First-principles data

Q: What does DD-PBE0 on HSE06 geometries give for Li on Mg's site next to Na on Mg's site in MgO (space group Fm-3m) (charge -1, spin 1/2, about Cs symmetry, nucleus: Li with 5 O at 1.98 to 2.20 Å, part of the defect, 2.42 Å from the atom with the most spin) (remark: HSE06, which gave the structure, may spread the hole too far)?
A: The ⁷Li Fermi contact coupling A$_{iso}$ is -3.27 MHz, the ⁷Li dipolar hyperfine coupling T (A∥ = a$_{iso}$ + 2T) is 1.96 MHz, the C$_{Q}$(⁷Li) is -0.06 MHz and the net unpaired spin inside the atomic Voronoi polyhedron is 0.001 electrons.